r2SCAN+rVV10 gives the etch step *ZrBr + HBr(g) → *ZrBr-Br + H (on 1 O), where Br is shared with Zr (HBr splitting its H-Br bond; once the site has reacted with 1 HBr) on bare monoclinic ZrO2(001) (1.07 nm² cell) (remark: the surface is metastable, as it has a lower form) a d(Zr–Br) of the new bond in the product of 2.92 Å.